DFT results

r²SCAN run on TiZr₂HfO₈ (#6), +2% (001) biaxial strain finished: V/N = 20.1 Å³/atom
HISS run on In4GaP4As (I-4m2), at 1 GPa finished: V/N = 24.3 Å³/atom
r²SCAN run on Zn₄HgSe₄Te (#44) finished: V/N = 25.1 Å³/atom
r²SCAN run on Ba4SbAs (P4/mmm) finished: V/N = 43.3 Å³/atom